crystal, space group, functional, result
SrCaTi2Ge2O10, P21, DFT-r2SCAN, elastic constant (C44) 32.8 GPa; elastic constant (C55) 77.9 GPa; elastic constant (C66) 55.3 GPa; elastic constant (C15) 47.9 GPa; elastic constant (C25) 11.4 GPa; elastic constant (C35) 5.4 GPa
SrCuS2, Cmcm, DFT-r2SCAN, elastic constant (C44) 33.9 GPa; elastic constant (C55) 20.3 GPa; elastic constant (C66) 7.4 GPa